Computed values

transition-state theory on optB88-vdW//r2SCAN+rVV10 run on bare TiN(100) surface, reaction TiCl4 → TiCl3* + Cl* at a full inhibitor layer of bis(dimethylamino)dimethylsilane (bound by SiMe2(NMe2)2 → SiC4H12N* + C2H6N*; 1.1 per nm²), 1.78 nm² surface unit cell, gas-phase pressure of 10 Pa (remark: not checked against measurements; the product can fall back, so it assumes a further step that takes 1 s; with estimated vibrations) finished: log10 of the net rate per site in s⁻¹ at 150 °C, for this reaction in the absence of competing ones = 2.0, log10 of the net rate per site in s⁻¹ at 250 °C, for this reaction in the absence of competing ones = 1.8, log10 of the net rate per site in s⁻¹ at 350 °C, for this reaction in the absence of competing ones = 1.7
transition-state theory on ωB97M-V//r2SCAN+rVV10 run on amorphous Al₂O₃ with 7.2 OH per 100 Å² of surface, reaction [C4H12NSi]* + Mo(cht)(CO)3 → [C4H12NSi]Mo(cht)(CO)2* + CO (Mo(cht)(CO)3 = tricarbonyl(cycloheptatriene)molybdenum) at a full inhibitor layer of bis(dimethylamino)dimethylsilane (bound by SiMe2(NMe2)2 + H* → SiC4H12N* + C2H7N; 1.8 per nm²), less one molecule per cell,, 1.11 nm² surface unit cell, gas-phase pressure of 10 Pa (remark: not checked against measurements; from a constrained structure, not a true saddle; one patch of a glass that a learned potential made; the constraint may raise the top; the slab has a lower form; with estimated vibrations) finished: log10 of the net rate per site in s⁻¹ at 150 °C, for this reaction in the absence of competing ones = -8.8, log10 of the net rate per site in s⁻¹ at 250 °C, for this reaction in the absence of competing ones = -7.6, log10 of the net rate per site in s⁻¹ at 350 °C, for this reaction in the absence of competing ones = -6.7
transition-state theory on HSE06-D3(BJ)//r2SCAN+rVV10 run on methylated amorphous SiO₂ with 2.8 Si-CH₃/nm² and 1.4 OH/nm² (model of SiOCH), reaction O-H* + Si3H8 → O-SiH(SiH3)2* + H2, 1.45 nm² surface unit cell, gas-phase pressure of 10 Pa (remark: r2SCAN+rVV10 missed its lab check on sticking probabilities; one patch of a glass that a learned potential made; the slab may have a lower form) finished: log10 of the net rate per site in s⁻¹ at 150 °C, for this reaction in the absence of competing ones = -11.8, log10 of the net rate per site in s⁻¹ at 250 °C, for this reaction in the absence of competing ones = -9.7, log10 of the net rate per site in s⁻¹ at 350 °C, for this reaction in the absence of competing ones = -8.2, log10 of the net rate per site in s⁻¹ at 450 °C, for this reaction in the absence of competing ones = -7.1
transition-state theory on r2SCAN+rVV10 run on bare Co(0001), reaction [C4H9S]* + Ru(EtCp)2 → EtCp* + [C4H9S]Ru(EtCp) (Ru(EtCp)2 = bis(ethylcyclopentadienyl)ruthenium) at a full inhibitor layer of butanethiol (bound by BuSH → C4H9S* + ½ H2; 6.1 per nm²), 1.47 nm² cell, gas at 10 Pa (remark: not checked against measurements; a structure isn't fully relaxed; a surface atom is drawn up, over an unknown barrier; an inhibitor lifts off the surface, over an unknown barrier; from a constrained structure, not a true saddle; the final products' energy is unknown; with estimated vibrations) finished: log10 of the net rate per site in s⁻¹ at 150 °C, for this reaction in the absence of competing ones = -78.2, log10 of the net rate per site in s⁻¹ at 250 °C, for this reaction in the absence of competing ones = -63.5, log10 of the net rate per site in s⁻¹ at 350 °C, for this reaction in the absence of competing ones = -53.5
transition-state theory on HSE06-D3(BJ)//r2SCAN+rVV10 run on a-Si₃N₄ surface bearing 4.3 NH₂ groups and 4.3 NH groups per nm², reaction [C2H3O2]* + MoF6 → F* + [C2H3O2]MoF5 at a full inhibitor layer of acetic acid (bound by AcOH + NH2* → C2H3O2* + NH3; 4.3 per nm²), 1.16 nm² surface unit cell, gas-phase pressure of 10 Pa (remark: not checked against measurements; from a constrained structure, not a true saddle; its edge-sharing tetrahedra may be unusually reactive; its electronic state is in doubt; one patch of a glass that a learned potential made; the slab has a lower form; with estimated vibrations) finished: log10 of the net rate per site in s⁻¹ at 250 °C, for this reaction in the absence of competing ones = -8.7, log10 of the net rate per site in s⁻¹ at 400 °C, for this reaction in the absence of competing ones = -6.8, log10 of the net rate per site in s⁻¹ at 550 °C, for this reaction in the absence of competing ones = -5.6
transition-state theory on optB88-vdW//r2SCAN+rVV10 run on bare Ru(0001), reaction Hf(OtBu)4 → Hf(OtBu)3* + OtBu* (Hf(OtBu)4 = tetrakis(tert-butoxo)hafnium) at a full inhibitor layer of pyridine (bound by pyridine → pyridine*; 2.5 per nm²), 1.57 nm² cell, gas at 10 Pa (remark: not checked against measurements; the inhibitors move aside, over an unknown barrier; the product can fall back, so it assumes a further step that takes 1 s; with estimated vibrations) finished: log10 of the net rate per site in s⁻¹ at 150 °C, for this reaction in the absence of competing ones = -19.7, log10 of the net rate per site in s⁻¹ at 250 °C, for this reaction in the absence of competing ones = -19.3, log10 of the net rate per site in s⁻¹ at 350 °C, for this reaction in the absence of competing ones = -19.0
transition-state theory on rev-vdW-DF2//r2SCAN+rVV10 run on clean Cu(111), reaction AlMe2(OiPr) → AlMe2* + OiPr* (AlMe2(OiPr) = isopropoxodimethylaluminium), 0.88 nm² surface unit cell, gas-phase pressure of 10 Pa (remark: this method missed its lab check on sticking probabilities; the product can fall back, so it assumes a further step that takes 1 s; with estimated vibrations) finished: log10 of the net rate per site in s⁻¹ at 150 °C, for this reaction in the absence of competing ones = -9.4, log10 of the net rate per site in s⁻¹ at 250 °C, for this reaction in the absence of competing ones = -10.4, log10 of the net rate per site in s⁻¹ at 350 °C, for this reaction in the absence of competing ones = -11.1, log10 of the net rate per site in s⁻¹ at 450 °C, for this reaction in the absence of competing ones = -11.5
transition-state theory on optB88-vdW//r2SCAN+rVV10 run on clean amorphous HfO₂, reaction [C2H6N]* + HfCl4 → Cl* + [C2H6N]HfCl3* at a full inhibitor layer of (dimethylamino)trimethylsilane (bound by SiMe3(NMe2) → SiC3H9* + C2H6N*; 0.8 per nm²), 1.19 nm² surface unit cell, gas-phase pressure of 10 Pa (remark: not checked against measurements; a higher saddle may lie on the way; an upper limit; in the adsorbed product the ligand only bridges to the surface; one patch of a glass that a learned potential made; other bonds change too; with estimated vibrations) finished: log10 of the net rate per site in s⁻¹ at 150 °C, for this reaction in the absence of competing ones = 4.2, log10 of the net rate per site in s⁻¹ at 250 °C, for this reaction in the absence of competing ones = 4.1, log10 of the net rate per site in s⁻¹ at 350 °C, for this reaction in the absence of competing ones = 4.1
transition-state theory on optB88-vdW//r2SCAN+rVV10 run on clean W(110), reaction AlEt3 → C6H14Al* + H* (by C-H scission; AlEt3 = triethylaluminium) at a full inhibitor layer of (dimethylamino)trimethylsilane (bound by SiMe3(NMe2) → SiC5H14N* + ½ H2; 2.0 per nm²), 1.48 nm² surface unit cell, gas-phase pressure of 10 Pa (remark: not checked against measurements; assumes that the H is carried off; from a constrained structure, not a true saddle; the top may be a constrained point on the way into the layer; with estimated vibrations) finished: log10 of the net rate per site in s⁻¹ at 150 °C, for this reaction in the absence of competing ones = -2.1, log10 of the net rate per site in s⁻¹ at 250 °C, for this reaction in the absence of competing ones = -2.0, log10 of the net rate per site in s⁻¹ at 350 °C, for this reaction in the absence of competing ones = -1.9
transition-state theory on optB88-vdW//r2SCAN+rVV10 run on disordered RuO2 layer on Ru(0001), with 3.8 OH per nm² (a model of ruthenium's native oxide), reaction HfCl4 → HfCl3* + Cl* at a full inhibitor layer of acetylacetone (enol) (bound by Hacac + OH* → C5H7O2* + H2O; 2.5 per nm²), 1.57 nm² cell, gas at 10 Pa (remark: not checked against measurements; its electronic state is in doubt; one patch of a glass that a learned potential made; the product can fall back, so it assumes a further step that takes 1 s; with estimated vibrations) finished: log10 of the net rate per site in s⁻¹ at 150 °C, for this reaction in the absence of competing ones = -1.2, log10 of the net rate per site in s⁻¹ at 250 °C, for this reaction in the absence of competing ones = -1.0, log10 of the net rate per site in s⁻¹ at 350 °C, for this reaction in the absence of competing ones = -2.0
transition-state theory on rev-vdW-DF2//r2SCAN+rVV10 run on bare C54-TiSi₂(001) slab, reaction [C5H4N]* + MoO2Cl2 → Cl* + [C5H4N]MoO2Cl* at a full inhibitor layer of pyridine (bound by pyridine → C5H4N* + H*; 3.8 per nm²), 1.57 nm² surface unit cell, gas-phase pressure of 10 Pa (remark: not checked against measurements; from a constrained structure, not a true saddle; the adsorbed precursor is ionized, so this holds only at about one per cell; the product can fall back, so it assumes a further step that takes 1 s; the slab has a lower form; with estimated vibrations) finished: log10 of the net rate per site in s⁻¹ at 250 °C, for this reaction in the absence of competing ones = -14.0, log10 of the net rate per site in s⁻¹ at 400 °C, for this reaction in the absence of competing ones = -14.0, log10 of the net rate per site in s⁻¹ at 550 °C, for this reaction in the absence of competing ones = -14.0
transition-state theory on optB88-vdW//r2SCAN+rVV10 run on Cu2O(100) with 5.6 bridging OH per nm² (a model of copper's native oxide), reaction HfCl4 → HfCl3* + Cl* (with one of the surface's OH pulled off it and onto the Hf), 1.43 nm² cell, gas at 10 Pa (remark: r2SCAN+rVV10 missed its lab check on sticking probabilities; a lower path may exist; the product can fall back, so it assumes a further step that takes 1 s) finished: log10 of the net rate per site in s⁻¹ at 150 °C, for this reaction in the absence of competing ones = 3.4, log10 of the net rate per site in s⁻¹ at 250 °C, for this reaction in the absence of competing ones = 2.9, log10 of the net rate per site in s⁻¹ at 350 °C, for this reaction in the absence of competing ones = 1.1, log10 of the net rate per site in s⁻¹ at 450 °C, for this reaction in the absence of competing ones = -0.7
transition-state theory on rev-vdW-DF2//r2SCAN+rVV10 run on hydroxylated m-ZrO₂(-111) with 4.5 bridging OH/nm², reaction O-H* + Ru(tmm)(CO)3 → O-Ru(CO)3(tmm·H)* (Ru(tmm)(CO)3 = tricarbonyl(trimethylenemethane)ruthenium) at a full inhibitor layer of (dimethylamino)trimethylsilane (bound by SiMe3(NMe2) + H* → SiC3H9* + C2H7N; 3.0 per nm²), less one molecule per cell,, 1.33 nm² surface unit cell, gas-phase pressure of 10 Pa (remark: not checked against measurements; the product can fall back, so it assumes a further step that takes 1 s; with estimated vibrations) finished: log10 of the net rate per site in s⁻¹ at 150 °C, for this reaction in the absence of competing ones = -16.7, log10 of the net rate per site in s⁻¹ at 250 °C, for this reaction in the absence of competing ones = -16.1, log10 of the net rate per site in s⁻¹ at 350 °C, for this reaction in the absence of competing ones = -15.7
transition-state theory on r2SCAN+rVV10 run on amorphous MoO3 with 4.1 OH per nm² (a model of molybdenum's native oxide), reaction Ru(C6H6)(chd) → Ru(C6H6)* + chd (Ru(C6H6)(chd) = (benzene)(1,3-cyclohexadiene)ruthenium), 1.46 nm² cell, gas at 10 Pa (remark: this method missed its lab check on sticking probabilities; a lower path may exist; an upper limit; from a constrained structure, not a true saddle; one patch of a glass that a learned potential made; with estimated vibrations) finished: log10 of the net rate per site in s⁻¹ at 150 °C, for this reaction in the absence of competing ones = -10.9, log10 of the net rate per site in s⁻¹ at 250 °C, for this reaction in the absence of competing ones = -6.4, log10 of the net rate per site in s⁻¹ at 350 °C, for this reaction in the absence of competing ones = -4.2, log10 of the net rate per site in s⁻¹ at 450 °C, for this reaction in the absence of competing ones = -3.7
transition-state theory on rev-vdW-DF2//r2SCAN+rVV10 run on amorphous TiO₂ with 4.1 OH per 100 Å² of surface, reaction [C6H6N]* + Ti(NMe2)4 → NMe2* + [C6H6N]Ti(NMe2)3 (Ti(NMe2)4 = tetrakis(dimethylamido)titanium) at a full inhibitor layer of aniline (bound by aniline + OH* → C6H6N* + H2O; 2.7 per nm²), less one molecule per cell,, 1.46 nm² surface unit cell, gas-phase pressure of 10 Pa (remark: not checked against measurements; no saddle was found; one patch of a glass that a learned potential made; the products lie above the transition state; with estimated vibrations) finished: log10 of the net rate per site in s⁻¹ at 150 °C, for this reaction in the absence of competing ones = 3.5, log10 of the net rate per site in s⁻¹ at 250 °C, for this reaction in the absence of competing ones = 2.9, log10 of the net rate per site in s⁻¹ at 350 °C, for this reaction in the absence of competing ones = 1.9